Simulation summary

Ba2Ca3Bi4 in P21/c, holes by HSE06 with spin–orbit coupling -> Seebeck coefficient α for a doping density of 1e+18/cm³ at 600 K 193 uV/K, Seebeck coefficient α for a doping density of 1e+19/cm³ at 600 K 300 uV/K, Seebeck coefficient α for a doping density of 1e+20/cm³ at 600 K 161 uV/K, Seebeck coefficient α for a doping density of 1e+21/cm³ at 600 K 27 uV/K
Sr2Sn in Pnma, electrons by HSE06 with spin–orbit coupling -> Seebeck coefficient α for a doping density of 1e+18/cm³ at 600 K -469 uV/K, Seebeck coefficient α for a doping density of 1e+19/cm³ at 600 K -291 uV/K, Seebeck coefficient α for a doping density of 1e+20/cm³ at 600 K -159 uV/K, Seebeck coefficient α for a doping density of 1e+21/cm³ at 600 K -71 uV/K
aluminum tantalate in Pbcn, hole carriers by r2SCAN with spin–orbit coupling -> Seebeck coefficient α for a doping density of 1e+18/cm³ at 600 K 759 uV/K, Seebeck coefficient α for a doping density of 1e+19/cm³ at 600 K 561 uV/K, Seebeck coefficient α for a doping density of 1e+20/cm³ at 600 K 364 uV/K, Seebeck coefficient α for a doping density of 1e+21/cm³ at 600 K 179 uV/K
Cd2TeSe in R3m, CB electrons by r2SCAN with spin–orbit coupling (remark: The undoped crystal's own electrons and holes change the coefficient by 10 μV/K or more up to 10¹⁸ per cm³ at 900 K, and the second set's often at heavier doping and lower temperature too. Those values hang on the gap, and on giving electrons and holes the same relaxation time. r2SCAN usually makes a gap too narrow. HSE06 gives these bands a gap of 0.77 eV) -> Seebeck coefficient α for a doping density of 1e+18/cm³ at 600 K -281 uV/K, Seebeck coefficient α for a doping density of 1e+19/cm³ at 600 K -124 uV/K
MgAgAs-type SnAuHo, CB electrons by HSE06 hybrid DFT -> Seebeck coefficient α for a doping density of 1e+18/cm³ at 600 K -18 uV/K, Seebeck coefficient α for a doping density of 1e+19/cm³ at 600 K -127 uV/K, Seebeck coefficient α for a doping density of 1e+20/cm³ at 600 K -198 uV/K, Seebeck coefficient α for a doping density of 1e+21/cm³ at 600 K -60 uV/K
cesium cyclopentadienide in Pnma, CB electrons by r2SCAN with spin–orbit coupling -> Seebeck coefficient α for a doping density of 1e+18/cm³ at 600 K -669 uV/K, Seebeck coefficient α for a doping density of 1e+19/cm³ at 600 K -471 uV/K, Seebeck coefficient α for a doping density of 1e+20/cm³ at 600 K -278 uV/K, Seebeck coefficient α for a doping density of 1e+21/cm³ at 600 K -109 uV/K
La2GeI2 in R-3m, CB electrons by HSE06 with spin–orbit coupling -> Seebeck coefficient α for a doping density of 1e+18/cm³ at 600 K -537 uV/K, Seebeck coefficient α for a doping density of 1e+19/cm³ at 600 K -437 uV/K, Seebeck coefficient α for a doping density of 1e+20/cm³ at 600 K -240 uV/K, Seebeck coefficient α for a doping density of 1e+21/cm³ at 600 K -63 uV/K
Y2SiO4Se in Pbcm, hole carriers by HSE06 with spin–orbit coupling -> Seebeck coefficient α for a doping density of 1e+18/cm³ at 600 K 718 uV/K, Seebeck coefficient α for a doping density of 1e+19/cm³ at 600 K 520 uV/K, Seebeck coefficient α for a doping density of 1e+20/cm³ at 600 K 321 uV/K, Seebeck coefficient α for a doping density of 1e+21/cm³ at 600 K 118 uV/K